Computed values

1. amorphous SiO2 with 4.1×10¹⁴ OH/cm², reaction O-H* + HfCl4 → O-HfCl3* + HCl at a full inhibitor layer of benzotriazole (bound by benzotriazole + OH* → C6H4N3* + H2O; 2.1 per nm²), 1.45 nm² cell: HSE06-D3(BJ)//r2SCAN+rVV10 (remark: not checked against measurements; one patch of a glass that a learned potential made; the slab has a lower form) apparent barrier (transition state vs. separated reactants) -0.33 eV, activation barrier from the adsorbed state 0.85 eV, inhibitor-induced shift in transition-state energy (inhibited minus uninhibited surface, each at its best site) 0.40 eV, ΔE_rxn (separated reactants → adsorbed products) -0.39 eV, net reaction energy with reactants and products at infinite separation -0.24 eV